{"formula": "La₅Ag₃", "sg": "P4/mmm", "case": "substitutional Hf impurity at the La site (next to 8 Ag and 6 La), 1 in 20", "xc": "r2SCAN+SOC", "density of states within about 0.4 eV of the Fermi level [states/eV per atom]": 1.129}